Calculated properties

monoclinic I1 S1 V1 (C2/m, monoclinic), transition: either | HSE06 fit to orders, Monte Carlo (remark: from a model that lacks a coupling along its rows) | T_ord (fit to magnetic orders in HSE06): 348 K